r2SCAN run on GaIrZr in Pnma finished: states at the Fermi level per eV per atom of its element (Zr 4d) = 0.66, states at the Fermi level per eV per atom of its element (Ir 5d) = 0.32, states at the Fermi level per eV per atom of its element (Ga 4s) = 0.028, states at the Fermi level per eV per atom of its element (Ga 4p) = 0.33
r2SCAN run on Pd2RuHf3 in P4/mmm finished: states at the Fermi level per eV per atom of its element (Hf 5d) = 0.68, states at the Fermi level per eV per atom of its element (Ru 4d) = 0.30, states at the Fermi level per eV per atom of its element (Pd 4d) = 0.21
r2SCAN run on La2Si3 in Cmcm finished: states at the Fermi level per eV per atom of its element (La 5d) = 0.68, states at the Fermi level per eV per atom of its element (La 4f) = 0.12, states at the Fermi level per eV per atom of its element (Si 3p) = 0.28
r2SCAN+U+rVV10 run on SnCr2Rb3Br9 in P-3m1 finished: states at the Fermi level per eV per atom of its element (Cr 3d) = 0.43, states at the Fermi level per eV per atom of its element (Sn 5s) = 0.037, states at the Fermi level per eV per atom of its element (Sn 5p) = 0.059, states at the Fermi level per eV per atom of its element (Br 4p) = 0.036
r2SCAN run on Pd2SrSbAs in I4/mmm finished: states at the Fermi level per eV per atom of its element (Sr 4d) = 0.26, states at the Fermi level per eV per atom of its element (Pd 4d) = 0.28, states at the Fermi level per eV per atom of its element (Sb 5s) = 0.018, states at the Fermi level per eV per atom of its element (Sb 5p) = 0.45, states at the Fermi level per eV per atom of its element (As 4s) = 0.066, states at the Fermi level per eV per atom of its element (As 4p) = 0.51
r2SCAN run on Ga5RhSc in P4/mmm finished: states at the Fermi level per eV per atom of its element (Sc 3d) = 0.42, states at the Fermi level per eV per atom of its element (Rh 4d) = 0.28, states at the Fermi level per eV per atom of its element (Ga 4s) = 0.036, states at the Fermi level per eV per atom of its element (Ga 4p) = 0.18
r2SCAN run on Ga2Ti6As in P-62m finished: states at the Fermi level per eV per atom of its element (Ti 3d) = 1.01, states at the Fermi level per eV per atom of its element (Ga 4s) = 0.014, states at the Fermi level per eV per atom of its element (Ga 4p) = 0.15, states at the Fermi level per eV per atom of its element (As 4s) = 0.020, states at the Fermi level per eV per atom of its element (As 4p) = 0.028
r2SCAN run on In3Au5Ba2 in P-4m2 finished: states at the Fermi level per eV per atom of its element (Ba 5d) = 0.32, states at the Fermi level per eV per atom of its element (Au 5d) = 0.061, states at the Fermi level per eV per atom of its element (In 5s) = 0.057, states at the Fermi level per eV per atom of its element (In 5p) = 0.48